First-principles data

We ran HSE06 on BaIn2Te4 [Cccm] and found that its calculated Eg is 1.7 eV.
We ran r²SCAN+rVV10 on MgBe2Cl6 [C2/c] (remark: without LO-TO splitting) and found that its maximum zone-center phonon frequency (no LO-TO splitting) is 602 cm^-1.